DFT results

formula & space group & theory & remark & result \\
\hline
BaSmAlO4 & P212121 & HSE06 hybrid DFT & 4f levels left out & computed least direct gap 5.83 eV \\
SbOF$_{3}$ & #11 & HSE06 hybrid DFT & - & computed least direct gap 5.44 eV; computed band gap with spin-orbit coupling 5.12 eV \\